{"formula": "stannite Cu2CdSnSe4", "sg": "I-42m", "xc": "DFT (r2SCAN)", "distance between the nearest copper and selenium atoms [Å]": 2.42, "distance between the nearest tin and selenium atoms [Å]": 2.58, "distance between the nearest cadmium and selenium atoms [Å]": 2.66}
{"formula": "AgHI2", "sg": "Pccm, #49", "xc": "r2SCAN+rVV10", "distance between the nearest hydrogen and iodine atoms [Å]": 1.93, "distance between the nearest silver and iodine atoms [Å]": 2.84}
{"formula": "Ca2Cu", "sg": "Pnma, #62", "xc": "r2SCAN+rVV10", "Cu–Cu nearest-neighbor distance [Å]": 2.46, "distance between the nearest calcium and copper atoms [Å]": 2.97}
{"formula": "Ca2N", "sg": "P-3m1", "xc": "r2SCAN+rVV10", "distance between the nearest calcium and nitrogen atoms [Å]": 2.41}
{"formula": "Rh2Ge", "sg": "Pnma, #62", "xc": "DFT (r2SCAN)", "distance between the nearest rhodium and germanium atoms [Å]": 2.47}
{"formula": "AgIn3As2Te2", "sg": "P-4m2, #115", "xc": "r2SCAN+rVV10", "distance between the nearest indium and arsenic atoms [Å]": 2.65, "distance between the nearest silver and tellurium atoms [Å]": 2.75}
{"formula": "Zr6ZnBi2", "sg": "P-62m, #189", "xc": "DFT (r2SCAN)", "distance between the nearest zirconium and zinc atoms [Å]": 2.69, "distance between the nearest zirconium and bismuth atoms [Å]": 3.03}
{"formula": "Ca2RhB", "sg": "C2/m, #12", "xc": "r2SCAN+rVV10", "B–B nearest-neighbor distance [Å]": 1.71, "distance between the nearest rhodium and boron atoms [Å]": 2.06, "distance between the nearest calcium and boron atoms [Å]": 2.85, "distance between the nearest calcium and rhodium atoms [Å]": 2.88}